When the polar Pca2₁ phase of Hf0.75Zr0.25O2 with 6.25 cat.% Ge (stress-free, single Hf23Zr7Ge2O64 special quasirandom structure, collective polarization reversal through the nonpolar tetragonal intermediate) is calculated with r2SCAN+rVV10, the V/N_cation at the transition state is 33.41 Å3 and the theoretical band-gap energy (at the transition state) is 4.66 eV.
When the reaction B-N + H2S → B-SH + H-N of one molecule with one B-N bond in amorphous sp² network of BN (one representative bond, d(B–N) = 1.51 Å, forming ∠B–N–B = 102° and 125°, attacked B bound to 3 N, leaving N to 3 B) is calculated with rev-vdW-DF2 on r2SCAN+rVV10 geometries (remark: barely checked against measurements; the glass is a bond-switching model; probably about 0.2 eV too low, to judge by coupled cluster on molecules; the highest of 3 saddles; a higher saddle may lie on the way), the energy of the transition state with respect to the separated reactants (free molecule and glass) is 2.83 eV and the activation energy E_a from the lowest-energy pre-reaction state at the bond is 2.95 eV.
We ran LAK on r2SCAN geometries on a Ga atom (bonded to 5 O at 1.85 to 1.97 Å) in non-crystalline Ga-Zn oxide of metal composition Ga:Zn = 2:1 (non-defective cell, melt-quench realization 8) (remark: such values missed their lab check; a learned potential made the glass) and found that its ⁷¹Ga QCC (C_Q) is -11.6 MHz.
When the aqueous conversion of [CeF4(H2O)3]⁻ (capped trigonal prismatic, doublet) to [CeF4(H2O)2]⁻ (octahedral, doublet) (liquid water as the balancing species) is calculated with ωB97M-V/SMD//B3LYP-D4 with 12 explicit outer waters and a learned potential's vibrations (remark: not checked against measurements; unsure by about 10 kJ/mol), the standard-state Gibbs free energy change (25 °C) is 12.0 kJ mol⁻¹.
We ran DD-RSH-CAM on an antimony-on-selenium substitution (SbSe) in ordered GeSe0.25S0.75 (space group #2) (alloy with an ordered atomic arrangement) (remark: a charge may not be stable; a further charge may be stable; this method missed its lab check) and found that its upper limit of the stable charge-state range is 1 e.
When the reaction Ir(cod)(Cp)* → Ir(cyclo[CCHCHCHCH])(cod)* + H* on Ir(111) precovered with 1.2 (Cp) per nm² (1.61 nm² cell, cod: 1,5-cyclooctadiene) is calculated with harmonic transition-state theory on rev-vdW-DF2 (remark: this method missed its lab check on clean surfaces' barriers; may be too fast, as any rise to the separated fragments isn't counted), the log10 k_f(200 °C) in s⁻¹ is 11.4, the log10 k_f(300 °C) in s⁻¹ is 11.6 and the log10 k_f(400 °C) in s⁻¹ is 11.7.
When an In atom (bonded to 5 O at 2.09 to 2.27 Å) in amorphous mixed oxide of indium, gallium and zinc in the atomic proportions 5:1:6 (non-defective cell, melt-quench realization 7) is calculated with r2SCAN with semicore states (remark: such values missed their lab check, which had only other elements; a learned potential made the glass), the ¹¹⁵In quadrupolar coupling constant C_Q is -185 MHz.
We ran transition-state theory with Eckart tunneling on ωB97M-V//ωB97X-D3(BJ) on the gas-phase silylation Ni(Me-amd)2 + SiH4 → Ni(Me-amd)(SiH3) + HMe-amd (HMe-amd: N,N'-dimethylacetamidine, Me-amd: N,N'-dimethylacetamidinate) (remark: not checked against measurements; needs a change of spin, so may be far slower) and found that its common logarithm of the limiting high-pressure second-order rate constant in cm³/(molecule·s) at 100 °C via the triplet pathway is -24.9, its common logarithm of the limiting high-pressure second-order rate constant in cm³/(molecule·s) at 200 °C via the triplet pathway is -22.1, its common logarithm of the limiting high-pressure second-order rate constant in cm³/(molecule·s) at 300 °C via the triplet pathway is -20.2 and its common logarithm of the limiting high-pressure second-order rate constant in cm³/(molecule·s) at 400 °C via the triplet pathway is -18.9.